compound & system & functional & zinc–sulfur separation along the bond to the leaving group [Å] & absolute value of the imaginary frequency [cm^-1] & incipient Zn–Cl bond length [Å] & attack angle relative to the bond to the leaving group [degrees] \\
\hline
first transition state (TS1) along the pathway by which HCl breaks the Zn–S bond of Zn(OH)(H$_2$O)$_2$-SH (a cluster representing ZnS) in water & 3 further explicit waters, etchant at 1 mol/L, its parts already together, a path on which the metal first binds the new group; at this point: Zn-Cl forms & B3LYP-D4/C-PCM & 2.263 & 76 & 2.989 & 96 \\